r2SCAN+rVV10 run on single Cu adatom at an A-type step on Cu(111) with Ag in every other edge site (remark: the added element's arrangement is assumed) finished: first-neighbour Cu distance at the step foot = 2.35 Å, qB at the foot of the step = 0.03 e, absolute Hirshfeld spin moment at the foot of the step = 0.00 Bohr magnetons